DFT results

| formula | symmetry | system | method | remark | result |
|---|---|---|---|---|---|
| oxygen vacancy (V_O) close to the interface between amorphous ZrO₂ and amorphous SiO₂ | - | 5.6 Å into the amorphous ZrO2 from interface 1, total charge +1, reaction: H in the O vacancy → the vacancy + H on a nearby anion | r2SCAN | one path at one site in one model; the products have a lower arrangement; not checked against measurements | activation energy for the reverse reaction, E_a,r 0.10 eV; energy of the final state relative to the initial state 2.51 eV |
| bare C54 TiSi₂(001) surface | - | reaction HfCl4 → HfCl3* + Cl* at a full inhibitor layer of ethanol (bound by EtOH → C2H5O* + H*; 5.1 per nm²), less one molecule per cell,, in-plane cell area 1.57 nm², pressure of the gas 10 Pa | transition-state theory on optB88-vdW//r2SCAN+rVV10 | not checked against measurements; from a constrained structure, not a true saddle; the inhibitors move aside, over an unknown barrier; the product can fall back, so it assumes a further step that takes 1 s; the slab has a lower form; with estimated vibrations | log10(net TOF / s⁻¹) at 150 °C, without competing reactions -1.9; log10(net TOF / s⁻¹) at 250 °C, without competing reactions -4.2; log10(net TOF / s⁻¹) at 350 °C, without competing reactions -5.7 |
| a-Ta₂O₅ (4.7 OH/nm²) | - | reaction [C4H9O3P]H* + MoO2Cl2 → [C4H9O3P]MoO2Cl* + HCl at a full inhibitor layer of butylphosphonic acid (bound by BuPO3H2 + OH* → PC4H10O3* + H2O; 4.7 per nm²), surface cell area 1.27 nm² | HSE06-D3(BJ)//r2SCAN+rVV10 | not checked against measurements; one patch of a glass that a learned potential made; the slab has a lower form | apparent activation energy relative to the separated reactants 0.60 eV; activation barrier from the adsorbed state 1.18 eV; reaction energy before product desorption, relative to the separated reactants 0.53 eV; reaction energy including product desorption, relative to the separated reactants 0.12 eV |
| a-Si₃N₄ (4.3 NH₂/nm², 4.3 NH/nm²) vs. a-SiO₂ (4.1 OH/nm²) | - | initial uptake of MoO2Br2 with no inhibitor, p_precursor = 10 Pa | transition-state theory on r2SCAN+rVV10 (no better than guessing on published processes) | this method missed its lab check on sticking probabilities; first steps on ideal surfaces, not a film's selectivity; one patch of a glass that a learned potential made; the limits are for a further step that takes 1 s or no time; the slab has a lower form; this approach missed its lab check on selectivity | lower-bound log₁₀ uptake-rate ratio, Si₃N₄/SiO₂, at 250 °C 2.2; lower-bound log₁₀ uptake-rate ratio, Si₃N₄/SiO₂, at 400 °C 2.8; lower-bound log₁₀ uptake-rate ratio, Si₃N₄/SiO₂, at 550 °C 3.0; upper end of the estimated range of log10 of the Si₃N₄-to-SiO₂ uptake rate ratio at 250 °C 4.6; upper end of the estimated range of log10 of the Si₃N₄-to-SiO₂ uptake rate ratio at 400 °C 4.7; upper end of the estimated range of log10 of the Si₃N₄-to-SiO₂ uptake rate ratio at 550 °C 4.6 |
| CH2F2 adsorbed on hydroxylated α-Al2O3(0001), with 15.3 bridging OH per nm² | - | coverage 0.73 per nm², intact | r2SCAN+rVV10 | not checked against measurements | adsorption energy, negative when adsorption is favourable -0.38 eV |
| NiAl | Pm-3m | V_{Ni} | PBEsol | the same calculation in r2SCAN missed its lab check on diffusion in compounds | effective energy of formation of the defect at 300 °C, stoichiometric crystal 0.67 eV |
| amorphous InGaZnO4 (cooled at 270 K/ps) | - | Zn atom (bonded to 4 O; 2.70 Å from the defect) at interstitial H (charge -1; as a hydroxyl; nearest metals Ga at 2.2 Å, Ga at 2.3 Å, Ga at 2.6 Å, Zn at 2.7 Å and Ga at 2.8 Å) | r2SCAN | such values missed their lab check; a learned potential made the glass; metals trap two of the electrons, and in HSE06 such forms are almost never as stable as charge +1; includes a lasting rearrangement of the glass | ⁶⁷Zn quadrupolar coupling constant C_Q -30.0 MHz; asymmetry parameter η of the electric field gradient tensor 0.54 |
| HfN | Fm-3m | zinc diffusion by exchange with a vacancy, substituting for Hf, as a complex with a vacant Hf site | PBEsol on r2SCAN geometries | the same calculation in r2SCAN missed its lab check | activation energy for diffusion with a frozen-in vacancy concentration 3.81 eV |
| Ruddlesden-Popper Ba3Zr2O7 | - | (001) film at 0% biaxial strain, space group Cmcm | PBEsol | not checked against measurements; functionals give different space groups | energy of the strained cell relative to the stress-free cell 0.1 meV per formula unit; mean biaxial stress (negative if compressive) 0.0 GPa |
| Ir(111) with Mn in a quarter of its top layer | - | - | r2SCAN+rVV10 | the added element's arrangement is assumed | electron work function 5.36 eV |
| atomic Br adsorbed on TiN(111), with a full layer of NH in the places of the next N | - | surface concentration 1.08E14 cm-2 | vdW-DF2 | not checked against measurements; an idealized termination | adsorption energy, negative when adsorption is favourable -2.33 eV; binding energy relative to ½ Br₂ (negative = more stable than ½ Br₂) -1.27 eV |
| gas-phase reaction Pb(OH)⁺ → Pb + OH⁺ | - | - | ωB97M-V//ωB97X-D3(BJ) | not checked against measurements; an atom's spin-orbit lowering may be too small | dissociation energy at 0 K 8.83 eV |
| the first transition state in the aqueous cleavage of the Si-O bond of Si(OSiH3)3-OH (a cluster model of SiO2) by water | - | 3 further explicit waters, in pure water, associative path; at this point: Si-O forms | ωB97M-V/SMD//B3LYP-D4 | - | Wiberg bond index of the Si–O bond to the leaving group 0.78; intrinsic atomic orbital partial charge on the central silicon atom 1.88 e; leaving O atom charge (IAO) -0.91 e; bond order (Wiberg) of the nascent Si–O bond 0.23 |
| amorphous oxide of In and Zn in the atomic ratio 1:1 | - | O atom (bonded to 3 In and 1 Zn at 2.07 to 2.34 Å), no defects, quench #4 | r2SCAN with semicore states | such values missed their lab check; a learned potential made the glass | ¹⁷O quadrupolar coupling constant C_Q 2.47 MHz |
| SiHMe3 adsorbed on fluorinated β-Ga2O3(010), with 2.9 terminal F and 8.7 bridging F per nm² | - | non-dissociative adsorption, θ = 0.73 nm⁻² | r2SCAN+rVV10 | the surface is metastable, as it has a lower form; at best metastable, as a reacted form is lower in r2SCAN+rVV10 | shortest H-Ga bond length between adsorbate and surface 1.71 Å; largest Δd(Si-H) on adsorption 0.086 Å; largest Δd(Si-C) on adsorption -0.021 Å |
| GaN | - | Sb_{Ga}, charge state +2, free-carrier scattering neglected, defect concentration 1 × 10²⁰ cm⁻³ | PBEsol (partly with r2SCAN force constants) + T-matrix and Boltzmann transport | the same calculation in r2SCAN missed its lab check on dopants that give free carriers | average phonon-defect relaxation rate 1/τ at 1 THz, mass mismatch only 0.029 ns⁻¹; average phonon-defect relaxation rate 1/τ at 1.5 THz, mass mismatch only 0.17 ns⁻¹; average phonon-defect relaxation rate 1/τ at 2 THz, mass mismatch only 0.64 ns⁻¹; average phonon-defect relaxation rate 1/τ at 3 THz, mass mismatch only 6.7 ns⁻¹; average phonon-defect relaxation rate 1/τ at 4 THz, mass mismatch only 45 ns⁻¹; average phonon-defect relaxation rate 1/τ at 6 THz, mass mismatch only 20 ns⁻¹ |
| ionizing collision of an electron with a free ReO₂Cl₃ molecule producing ReOCl₃ + O⁺ + 2e | - | - | PBE0-D3(BJ)//ωB97X-D3(BJ) | not checked against measurements | reaction threshold energy from thermochemistry at 0 K 18.21 eV |
| reaction Ru(C2H5)Cp(CO)2* → Ru(CH3CH)Cp(CO)2* + H* on Ru(0001) precovered with 10.1 H per nm² | - | supercell area of 1.59 nm² | harmonic transition-state theory on RPBE//rev-vdW-DF2 | the search may have missed a lower arrangement of the layer; may be too fast, as any rise to the separated fragments isn't counted; further bonds break past the saddle | log10 of the forward rate coefficient in s⁻¹ at 200 °C 8.0; log10 of the forward rate coefficient in s⁻¹ at 300 °C 8.8; log10 of the forward rate coefficient in s⁻¹ at 400 °C 9.3; decadic logarithm of the reactive sticking coefficient at 300 °C in the absence of blocking by the layer -10.7 |
| splitting of GeF₃-OGe(OH)₃ (GeO₂ model cluster) at the Ge–O bond by H₂O₂ (its O–O bond remaining unbroken) under aqueous conditions | - | 3 additional explicit water molecules, 1 M etchant, associative mechanism | r2SCAN-D4/SMD//B3LYP-D4 | this method missed its lab check; the change with temperature is unreliable | log10 of the reaction rate per bond in 1/s from the Eyring equation at 80 °C with 1 M etchant 7.1 |
| alpha-quartz SiO₂ | P3₂21 | P_{O}, total magnetization (μB): 1 for q = +4, 0 for q = +3, metastable minimum for q = +3 | DD-r2SCAN | it has rearranged away from the named sites; one charge is never the lowest (negative U); a lower electronic state was found; an unsure charge correction | transition level (+3/+4) above E_v 5.05 eV; transition level (+3/+4) below E_c 5.53 eV |
| Au | Fm-3m | interstitial H at the intrinsic stacking fault on (111), relative to its lowest site in the bulk | RPBE on rescaled r2SCAN geometries (VASP) | not checked against measurements | site energy at 3.0 Å from the fault center with 4 Au neighbors -0.028 eV |
| gas-phase ion-pair formation e⁻ + RuMeF → RuMe⁺ + F⁻ + e⁻ | - | - | PBE0-D3(BJ)//ωB97X-D3(BJ) | not checked against measurements; a ground state's spin is unsure | reaction threshold energy from thermochemistry at 0 K 8.73 eV |
| MoP | P-6m2 | unsupported (11-20) film with a thickness of 1.13 nm, made, 7-monolayer film, J ∥ [1-100], 300 K | PBEsol on rescaled r2SCAN geometries | not checked against measurements; functionals differ widely on its moments; very sensitive to the Fermi level | ballistic conductance per unit width for a Fermi level shift of -0.2 eV 6.04 G₀/nm; ballistic conductance per unit width for a Fermi level shift of -0.1 eV 4.66 G₀/nm; ballistic conductance per unit width for a Fermi level shift of +0.1 eV 5.22 G₀/nm; ballistic conductance per unit width for a Fermi level shift of +0.2 eV 5.83 G₀/nm |
| gaseous HfCl3(OSiMe3)⁻ | - | doublet, anion of: trichloro(trimethylsiloxo)hafnium | ωB97X-D3(BJ) | - | zero-point vibrational energy 3.221 eV |